First-principles data

When hexagonal FeGe (space group P6/mmm) (+2.4% uniaxial strain along [11-20]) is calculated with DFT (r2SCAN) (remark: doubtful), the E_strain is 5.157 meV atom⁻¹ and the axial stress under uniaxial loading (tensile positive) is 4.488 GPa. When K2SiAsP (space group Ima2) is calculated with WC, the calculated band gap Eg is 1.04 eV. We ran DFT (r2SCAN) on Si4CSn3 (space group Pmm2) and found that its ΔHf is 0.39 eV atom⁻¹. We ran DFT (r2SCAN) on Sc4S3 (space group Cmmm) and found that its ΔHf is -1.82 eV atom⁻¹. We ran MACE-MPA-0 (machine-learned potential) on InB4NP4 (space group R3m) and found that its volume per atom is 13.2 Å³/atom. When Sn3TiO8 (space group Immm) (biaxially strained by -2% in the (001) plane) is calculated with DFT (r2SCAN), the volume per atom is 11.4 Å³/atom. When Ta2As2P (space group Cm) is calculated with hybrid DFT (HSE06), the calculated band gap Eg is 0.00 eV. When H4PbPCl3 (space group R3) is calculated with SCAN+rVV10, the calculated band gap Eg is 2.41 eV. We ran RPA@r²SCAN on Ga2Os2LaC (space group P4/mmm) and found that its ΔHf is -0.27 eV atom⁻¹. We ran SevenNet-0 (machine-learned potential) on CoCrF6 (space group R-3) and found that its volume per atom is 13.6 Å³/atom. When Pd2AgCo3Sb6 (space group R-3) is calculated with r²SCAN+rVV10, the average DOS within approximately ±0.4 eV of the Fermi level is 0.581 states/eV per atom. We ran PET-OMat-S (machine-learned potential) on Fe7AlN2 (space group P4/mmm) and found that its lowest Γ-point phonon frequency excluding acoustic modes (imaginary reported as negative) is 98.69 cm⁻¹. We ran DFT (PBEsol) on NiFeBaP2O8 (space group R3) and found that its ΔHf is -2.13 eV atom⁻¹. We ran r²SCAN+SOC on C6H6Se6 (space group P2_1/c) and found that its hole effective mass mh* harmonically averaged over directions is 1.567 m₀. We ran MACE-MPA-0 (machine-learned potential) on GaB4P4Sb (space group Imm2) and found that its volume per atom is 14.4 Å³/atom. When SnS2 (space group R-3m) is calculated with DD-PBE0, the calculated band gap Eg is 2.14 eV. As measured, SnS2 (P-3m1) has a band gap of 2.1 eV (n-type). We ran PET-OMAD-S (machine-learned potential) on GaCu2PdSc4 (space group R-3m) (biaxially strained by +1% in the (11-20) plane) and found that its E_strain is 1.740 meV atom⁻¹ and its half-trace of the in-plane stress tensor (compression negative) is 1.608 GPa. When NbKSe2 (space group P6_3/mmc) is calculated with SG4, the B0 is 64 GPa. We ran hybrid DFT (HSE06) on CaCoPtSi2 (space group I-4m2) (remark: doubtful) and found that its volume per atom is 16.7 Å³/atom. When ordered CdSn0.5Ge0.5S3 (space group R3) (in the Zn2SnGeS6 lattice) is calculated with HSE12s, the calculated smallest valence-to-conduction band gap at the same k-point is 1.681 eV. We ran r²SCAN+D3(BJ) on PtTaS2Se2 (space group Cm) and found that its ΔHf is -0.71 eV atom⁻¹. When TiWAl6 (space group C2/m) (+1% uniaxial strain along [100]) is calculated with MACE-MPA-0 (machine-learned potential), the volume per atom is 15.0 Å³/atom. When MoCl6 (space group P-31m) (external pressure of 1 GPa) is calculated with rev-vdW-DF2, the calculated band gap Eg is 0.82 eV. When TeSO4 (space group C2/c) (external pressure of 2 GPa) is calculated with HSE06+D3, the lattice constant a is 7.504 angstrom, the unit cell dimension b is 11.55 angstrom, the cell parameter along the c axis is 5.164 angstrom, the crystal density is 3.600 g/cm³, the average nearest-neighbor distance is 1.664 angstrom and the shortest S–neighbor distance in the first coordination shell is 1.431 angstrom.